Computed values

Within DFT-PBEsol, fcc Li is found to have a bulk elastic modulus of 14 GPa. As measured, Li (Im-3m) has a bulk modulus of 11.6 GPa (isothermal). Within DFT-PBEsol, VWSi$_4$ (vanadium tungsten silicide) [P4/mmm, tetragonal] is found to have a bulk elastic modulus of 209 GPa.